Computed values

Compound & Functional & Remark & Distance to the nearest Co atom (at the easiest hop's saddle) [Å] & Height above the clean surface's outermost atom (at the easiest hop's saddle) [Å] & Bader charge (at the easiest hop's saddle) [e] & Magnitude of its Hirshfeld spin moment (at the easiest hop's saddle) [μB] \\
\hline
isolated Ru adatom on Co(0001) with 25% W in the top layer & RPBE & functionals disagree on its spin; the added element's arrangement is assumed & 2.31 & 1.81 & -0.13 & 1.88 \\